aluminum niobium oxide (AlNbO4) (#119) by DFT (PBEsol) -> average volume per atom 11.4 Å³/atom
InGaS3 (P63/mmc) by r2SCAN meta-GGA -> ΔH_f -0.65 eV per atom
Ru-Rh-Al compound RuRhAl2 (#123), ε_[110] = +1%, uniaxial by DFT (PBE) -> density of states within about 0.2 eV of the Fermi energy 0.443 states/eV per atom, mean magnitude of the group velocity on the Fermi surface 5.085 10⁵ m/s, energy difference ΔE with respect to the unstrained lattice 1.218 meV/atom, uniaxial normal stress (compression negative) 2.850 GPa
Mn2PCl (#156), ISPIN = 1 by DFT (PBEsol) -> density of states within about 0.2 eV of the Fermi energy 0.952 states/eV per atom, mean magnitude of the group velocity on the Fermi surface 1.921 10⁵ m/s